Crystal & Space group & Functional & Result \\
\hline
MgAg5 & Cmmm & r2SCAN & plasma energy 8.18 eV; Fermi velocity v$_F$ (rms) 13.0 ×10⁵ m/s; λ × ρ$_0$ 9.81 ×10⁻¹⁶ Ω m²; minimum plasma frequency 7.99 eV; maximum plasma energy ħω_p 8.31 eV; resistivity–mean free path product along the best axis 9.52 ×10⁻¹⁶ Ω m² \\
MoAlBa$_2$O$_6$ & I4/mmm, tetragonal & r2SCAN+U & largest sphere-integrated spin magnetic moment 0.52 μ_B \\